FeCo2Ir9 in P4/mmm, #123 by DFT (r2SCAN) -> states at the Fermi level 0.83 per eV per atom
Rh2Bi3 in P63/mmc, #194 by DFT (r2SCAN) -> states at the Fermi level 0.55 per eV per atom
Y4Ni3FeO12 in P-1, #2 by r2SCAN+U -> states at the Fermi level 0.12 per eV per atom
Y4Sb2Te in I-42d by r2SCAN+rVV10 -> states at the Fermi level 0.71 per eV per atom
CaAu9Bi2 in R-3m by DFT (r2SCAN) -> states at the Fermi level 0.37 per eV per atom
La2Ag3Ga in Imm2, #44 by DFT (r2SCAN) -> states at the Fermi level 0.66 per eV per atom
Cu8AuZn4 in Pmm2, #25 by DFT (r2SCAN) -> states at the Fermi level 0.27 per eV per atom
LaNi9Si4 in I4/mcm, #140 by DFT (r2SCAN) -> states at the Fermi level 0.68 per eV per atom